Calculations on hole transport in Al2TeS2 in I41md with r2SCAN + SOC yield a thermopower S with 1e+18 carriers/cm³ at 600 K of 766 uV/K, a thermopower S with 1e+19 carriers/cm³ at 600 K of 568 uV/K, a thermopower S with 1e+20 carriers/cm³ at 600 K of 369 uV/K and a thermopower S with 1e+21 carriers/cm³ at 600 K of 172 uV/K.
With r2SCAN + SOC, we obtain for conduction-band electrons in Ca3BiSb in Pmmn (remark: The undoped crystal's own electrons and holes change the coefficient by 10 μV/K or more up to 10¹⁸ per cm³ at 600 K and up to 10¹⁹ at 900 K, and the second set's often at heavier doping and lower temperature too. Those values hang on the gap, and on giving electrons and holes the same relaxation time. r2SCAN usually makes a gap too narrow. HSE06 gives these bands a gap of 0.82 eV) a thermopower S with 1e+18 carriers/cm³ at 600 K of -642 uV/K, a thermopower S with 1e+19 carriers/cm³ at 600 K of -473 uV/K, a thermopower S with 1e+20 carriers/cm³ at 600 K of -276 uV/K and a thermopower S with 1e+21 carriers/cm³ at 600 K of -94 uV/K.
With hybrid DFT (HSE06), we obtain for holes in KErS2 in R-3m a thermopower S with 1e+18 carriers/cm³ at 600 K of 649 uV/K, a thermopower S with 1e+19 carriers/cm³ at 600 K of 451 uV/K, a thermopower S with 1e+20 carriers/cm³ at 600 K of 257 uV/K and a thermopower S with 1e+21 carriers/cm³ at 600 K of 92 uV/K.
With HSE06 + SOC, we obtain for conduction-band electrons in Hf2ON2 in I4/mmm a thermopower S with 1e+18 carriers/cm³ at 600 K of -559 uV/K, a thermopower S with 1e+19 carriers/cm³ at 600 K of -361 uV/K, a thermopower S with 1e+20 carriers/cm³ at 600 K of -166 uV/K and a thermopower S with 1e+21 carriers/cm³ at 600 K of -27 uV/K.
With r2SCAN + SOC, we obtain for conduction-band electrons in Ge3Te2Se in C2/m (remark: The undoped crystal's own electrons and holes change the coefficient by 10 μV/K or more up to 10¹⁸ per cm³ at 300 K, up to 10¹⁹ at 600 K and up to 10²⁰ at 900 K, and the second set's often at heavier doping and lower temperature too. Those values, of which some even have their sign reversed, hang on the gap, and on giving electrons and holes the same relaxation time. r2SCAN usually makes a gap too narrow. HSE06 gives these bands a gap of 0.31 eV) a thermopower S with 1e+18 carriers/cm³ at 600 K of 46 uV/K, a thermopower S with 1e+19 carriers/cm³ at 600 K of -165 uV/K, a thermopower S with 1e+20 carriers/cm³ at 600 K of -232 uV/K and a thermopower S with 1e+21 carriers/cm³ at 600 K of -114 uV/K.
Calculations on hole transport in GaGeTe in R-3m with HSE06 + SOC yield a thermopower S with 1e+18 carriers/cm³ at 600 K of 430 uV/K, a thermopower S with 1e+19 carriers/cm³ at 600 K of 240 uV/K and a thermopower S with 1e+20 carriers/cm³ at 600 K of 92 uV/K.
With r2SCAN + SOC, we obtain for conduction-band electrons in SrAg2SnS4 in I222 (remark: The undoped crystal's own electrons and holes change the coefficient by 10 μV/K or more up to 10¹⁸ per cm³ at 900 K, and the second set's often at heavier doping and lower temperature too. Those values hang on the gap, and on giving electrons and holes the same relaxation time. r2SCAN usually makes a gap too narrow. HSE06 gives these bands a gap of 1.11 eV) a thermopower S with 1e+18 carriers/cm³ at 600 K of -433 uV/K, a thermopower S with 1e+19 carriers/cm³ at 600 K of -246 uV/K and a thermopower S with 1e+20 carriers/cm³ at 600 K of -89 uV/K.
With r2SCAN + SOC, we obtain for hole transport in BaH2TeO2F4 in Pmn21 (remark: The holes are so heavy that they may hop rather than move in bands, which the calculation assumes) a thermopower S with 1e+18 carriers/cm³ at 600 K of 864 uV/K, a thermopower S with 1e+19 carriers/cm³ at 600 K of 665 uV/K, a thermopower S with 1e+20 carriers/cm³ at 600 K of 467 uV/K and a thermopower S with 1e+21 carriers/cm³ at 600 K of 266 uV/K.
Calculations on conduction-band electrons in wurtsalt ZnZrN2 in P3m1 with r2SCAN + SOC yield a thermopower S with 1e+18 carriers/cm³ at 600 K of -817 uV/K, a thermopower S with 1e+19 carriers/cm³ at 600 K of -619 uV/K, a thermopower S with 1e+20 carriers/cm³ at 600 K of -420 uV/K and a thermopower S with 1e+21 carriers/cm³ at 600 K of -222 uV/K.
Calculations on conduction-band electrons in Y2SnSe4 in C2/m with HSE06 + SOC yield a thermopower S with 1e+18 carriers/cm³ at 600 K of -626 uV/K, a thermopower S with 1e+19 carriers/cm³ at 600 K of -428 uV/K, a thermopower S with 1e+20 carriers/cm³ at 600 K of -234 uV/K and a thermopower S with 1e+21 carriers/cm³ at 600 K of -71 uV/K.
With r2SCAN + SOC, we obtain for hole transport in ordered W0.25Mo0.75S2 in P-6m2 (remark: The undoped crystal's own electrons and holes change the coefficient by 10 μV/K or more up to 10¹⁸ per cm³ at 900 K, and the second set's often at heavier doping and lower temperature too. Those values hang on the gap, and on giving electrons and holes the same relaxation time. r2SCAN usually makes a gap too narrow) a thermopower S with 1e+18 carriers/cm³ at 600 K of 539 uV/K, a thermopower S with 1e+19 carriers/cm³ at 600 K of 342 uV/K, a thermopower S with 1e+20 carriers/cm³ at 600 K of 160 uV/K and a thermopower S with 1e+21 carriers/cm³ at 600 K of 59 uV/K.
With hybrid DFT (HSE06), we obtain for holes in Tm2NiAs2 in P63/mmc a thermopower S with 1e+18 carriers/cm³ at 600 K of -22 uV/K, a thermopower S with 1e+19 carriers/cm³ at 600 K of -21 uV/K, a thermopower S with 1e+20 carriers/cm³ at 600 K of -19 uV/K and a thermopower S with 1e+21 carriers/cm³ at 600 K of 3 uV/K.
Calculations on conduction-band electrons in ordered Sr0.5Ca0.5CrO4 in I-4m2 with r2SCAN + SOC yield a thermopower S with 1e+18 carriers/cm³ at 600 K of -634 uV/K, a thermopower S with 1e+19 carriers/cm³ at 600 K of -437 uV/K, a thermopower S with 1e+20 carriers/cm³ at 600 K of -244 uV/K and a thermopower S with 1e+21 carriers/cm³ at 600 K of -89 uV/K.
Calculations on hole transport in ZnGeF6 in R-3 with r2SCAN + SOC (remark: The holes are so heavy that they may hop rather than move in bands, which the calculation assumes) yield a thermopower S with 1e+18 carriers/cm³ at 600 K of 911 uV/K, a thermopower S with 1e+19 carriers/cm³ at 600 K of 713 uV/K, a thermopower S with 1e+20 carriers/cm³ at 600 K of 514 uV/K and a thermopower S with 1e+21 carriers/cm³ at 600 K of 315 uV/K.
With r2SCAN + SOC, we obtain for holes in SrHCl in P4/nmm (remark: The holes are so heavy that they may hop rather than move in bands, which the calculation assumes) a thermopower S with 1e+18 carriers/cm³ at 600 K of 831 uV/K, a thermopower S with 1e+19 carriers/cm³ at 600 K of 633 uV/K, a thermopower S with 1e+20 carriers/cm³ at 600 K of 434 uV/K and a thermopower S with 1e+21 carriers/cm³ at 600 K of 232 uV/K.
Calculations on conduction-band electrons in Sm4O4Se3 in Amm2 with hybrid DFT (HSE06) yield a thermopower S with 1e+18 carriers/cm³ at 600 K of -571 uV/K, a thermopower S with 1e+19 carriers/cm³ at 600 K of -375 uV/K, a thermopower S with 1e+20 carriers/cm³ at 600 K of -194 uV/K and a thermopower S with 1e+21 carriers/cm³ at 600 K of -60 uV/K.
With r2SCAN + SOC, we obtain for conduction-band electrons in Be2PN3 in Cmc21 a thermopower S with 1e+18 carriers/cm³ at 600 K of -529 uV/K, a thermopower S with 1e+19 carriers/cm³ at 600 K of -334 uV/K, a thermopower S with 1e+20 carriers/cm³ at 600 K of -167 uV/K and a thermopower S with 1e+21 carriers/cm³ at 600 K of -106 uV/K.
With r2SCAN + SOC, we obtain for conduction-band electrons in SrLaAuO3 in Cmcm a thermopower S with 1e+18 carriers/cm³ at 600 K of -657 uV/K, a thermopower S with 1e+19 carriers/cm³ at 600 K of -458 uV/K, a thermopower S with 1e+20 carriers/cm³ at 600 K of -260 uV/K and a thermopower S with 1e+21 carriers/cm³ at 600 K of -72 uV/K.
With r2SCAN + SOC, we obtain for holes in Mo2SeS3 in P3m1 (remark: The undoped crystal's own electrons and holes change the coefficient by 10 μV/K or more up to 10¹⁹ per cm³ at 900 K, and the second set's often at heavier doping and lower temperature too. Those values hang on the gap, and on giving electrons and holes the same relaxation time. r2SCAN usually makes a gap too narrow. HSE06 gives these bands a gap of 1.16 eV) a thermopower S with 1e+18 carriers/cm³ at 600 K of 552 uV/K, a thermopower S with 1e+19 carriers/cm³ at 600 K of 359 uV/K, a thermopower S with 1e+20 carriers/cm³ at 600 K of 172 uV/K and a thermopower S with 1e+21 carriers/cm³ at 600 K of 60 uV/K.
Calculations on electrons in Ba3Te2Se in Immm with HSE06 + SOC yield a thermopower S with 1e+18 carriers/cm³ at 600 K of -578 uV/K, a thermopower S with 1e+19 carriers/cm³ at 600 K of -381 uV/K, a thermopower S with 1e+20 carriers/cm³ at 600 K of -192 uV/K and a thermopower S with 1e+21 carriers/cm³ at 600 K of -59 uV/K.
Calculations on electrons in BaYCuTeSe2 in Cmcm with r2SCAN + SOC (remark: The undoped crystal's own electrons and holes change the coefficient by 10 μV/K or more up to 10¹⁸ per cm³ at 900 K, and the second set's often at heavier doping and lower temperature too. Those values hang on the gap, and on giving electrons and holes the same relaxation time. r2SCAN usually makes a gap too narrow. HSE06 gives these bands a gap of 1.32 eV) yield a thermopower S with 1e+18 carriers/cm³ at 600 K of -541 uV/K, a thermopower S with 1e+19 carriers/cm³ at 600 K of -344 uV/K, a thermopower S with 1e+20 carriers/cm³ at 600 K of -160 uV/K and a thermopower S with 1e+21 carriers/cm³ at 600 K of -45 uV/K.
Calculations on conduction-band electrons in K4BaU3O12 in Im-3m with r2SCAN + SOC (remark: The undoped crystal's own electrons and holes change the coefficient by 10 μV/K or more up to 10¹⁸ per cm³ at 900 K, and the second set's often at heavier doping and lower temperature too. Those values hang on the gap, and on giving electrons and holes the same relaxation time. r2SCAN usually makes a gap too narrow; The electrons are so heavy that they may hop rather than move in bands, which the calculation assumes) yield a thermopower S with 1e+18 carriers/cm³ at 600 K of -850 uV/K, a thermopower S with 1e+19 carriers/cm³ at 600 K of -651 uV/K, a thermopower S with 1e+20 carriers/cm³ at 600 K of -453 uV/K and a thermopower S with 1e+21 carriers/cm³ at 600 K of -258 uV/K.
Calculations on electrons in CaTa2O6 in Pm-3 with r2SCAN + SOC yield a thermopower S with 1e+18 carriers/cm³ at 600 K of -616 uV/K, a thermopower S with 1e+19 carriers/cm³ at 600 K of -419 uV/K, a thermopower S with 1e+20 carriers/cm³ at 600 K of -233 uV/K and a thermopower S with 1e+21 carriers/cm³ at 600 K of -94 uV/K.
Calculations on conduction-band electrons in ordered BaSr1.5Ca0.5MgSi2O8 in Pm with HSE06 + SOC yield a thermopower S with 1e+18 carriers/cm³ at 600 K of -472 uV/K, a thermopower S with 1e+19 carriers/cm³ at 600 K of -278 uV/K and a thermopower S with 1e+20 carriers/cm³ at 600 K of -114 uV/K.